Calculations on a nanosheet of InGaS2 (bilayer, 180° twist, S on top of S) with HSE06 hybrid DFT (remark: doubtful) yield an electron affinity of 3.83 eV.